Simulation summary

- HfZrO4 (P-4m2): r²SCAN density ρ 8.25 g/cm³, energy relative to the most stable decomposition products 38 meV per atom, atomization energy per atom 7.64 eV per atom
- rhombohedral CsPt₂Se₃ (R3̄m, No. 166): r2SCAN+rVV10 shear modulus G 16 GPa, E 42 GPa
- NaAgGaAlO4 (Pc), (010) surface: r²SCAN surface energy γ 1.05 J/m^2
- rhombohedral GaTi₂CO₂ (R3̄m, No. 166): r²SCAN B0 114 GPa
- Li2PbTeO6 (R3): r2SCAN+rVV10 formation energy -1.53 eV per atom
- (0001)-oriented hexagonal CaNb₃O₆ surface (P6₃22, No. 182): PET-MAD non-dissociative H₂ adsorption energy for structures optimised and evaluated with a machine-learning interatomic potential -0.30 eV
- monoclinic Li₄Mg₂Mn₂Sc₃AlO₁₂ (C2, No. 5), neutral O-site vacancy: r2SCAN+U vacancy-induced change in total magnetic moment 0.00 Bohr magnetons
- (1 0 1)-oriented tetragonal KB₅C surface (P4mm, No. 99): r²SCAN (remark: may be polar) surface energy γ 2.24 J/m^2
- triclinic Nd₃Cu₂Sc(SO₄)₄(TeO₃)₄ (P1, No. 1): r2SCAN+U (remark: 4f moments left out) maximum local moment m_max 0.72 Bohr magnetons, magnetization 0.00 T, energy advantage of parallel spin alignment over the best alternative arrangement -2 meV per magnetic atom
- tetragonal HfCu₂Si₂ (I4/mmm, No. 139): MS2 formation energy -0.30 eV per atom
- Li2Mg3Al2Te2Se5 (P-3m1): r2SCAN, with faces that a learned potential relaxed and DFT didn't formation energy of a 5 nm nanoparticle from MLIP-relaxed slabs (no DFT relaxation) -1.079 eV per atom
- orthorhombic TaI₂Cl₂ (Immm, No. 71): r2SCAN+rVV10 shear modulus G 12 GPa, E 29 GPa